Calculated properties

Q: What does HSE06 give for a neutral carbon interstitial in Sn₂Ag in I4/mmm, #139 (Ag-rich environment, 27 atoms per supercell) (remark: doubtful: it includes the strain energy of another functional's geometry)?
A: The E_form is 3.53 eV.

Task: estimate the HSE06 result for a neutral O interstitial in PtPbAsO6 in P312 (27-atom cell, from the pure elements) (remark: doubtful: it includes the strain energy of another functional's geometry).
Answer: E_form 1.42 eV

Q: What does PET-OMat-S+D3(BJ) (machine-learned potential) give for a neutral selenium monovacancy (site 3 of 3) in Zr₂Se₃Te in C2/m, #12 (36-atom supercell, referenced to the pure elements)?
A: The E_form is 2.91 eV.

Task: estimate the r2SCAN+SOC result for a neutral Mo-on-Cr antisite in Mo3Cr in Pm-3n (32-atom cell, Mo-rich).
Answer: E_form 0.56 eV

Q: What does PBEsol+D3(BJ) give for a neutral native arsenic interstitial in B₆P₅As in Cm, #8 (24-atom supercell, referenced to the pure elements) (remark: doubtful: it includes the strain energy of another functional's geometry)?
A: The E_form is 8.08 eV.

Task: estimate the HSE06 result for a neutral copper-on-platinum antisite (site 4 of 5) in Cu₆Pt₅ in P1, #1 (Pt-rich environment, 33 atoms per supercell) (remark: doubtful: it includes the strain energy of another functional's geometry).
Answer: E_form 0.25 eV

Q: What does r2SCAN give for a neutral iridium monovacancy in Ir₃Ti₂Zr₃ in P6₃/mcm, #193 (32-atom supercell, referenced to the pure elements)?
A: The E_form is 3.83 eV.

Task: estimate the PET-OMAD-S (machine-learned potential) result for a neutral Al-on-In antisite (site 1 of 2) in Sc4In2AlN7 in Imm2 (28-atom cell, from the pure elements).
Answer: E_form -2.84 eV

Task: estimate the r2SCAN result for a neutral tin-on-silicon antisite (site 2 of 2) in SnSi₂Ge₃ in P2₁, #4 (24-atom supercell, referenced to the pure elements).
Answer: E_form 0.23 eV

Task: estimate the PBEsol result for a neutral titanium monovacancy (site 2 of 3) in Ti₅ZrC₆ in P4/mmm, #123 (48-atom supercell, referenced to the pure elements).
Answer: E_form 9.18 eV

Task: estimate the optPBE-vdW result for a neutral aluminum monovacancy in AlGa₂BAs₄ in R3m, #160 (72-atom supercell, referenced to the pure elements) (remark: doubtful: it includes the strain energy of another functional's geometry).
Answer: E_form 2.30 eV

Q: What does r2SCAN-L give for a neutral Te vacancy (site 7 of 7) in Pb3CdSn3Te7 in P1 (28-atom cell, from the pure elements) (remark: doubtful: it includes the strain energy of another functional's geometry)?
A: The E_form is 2.08 eV.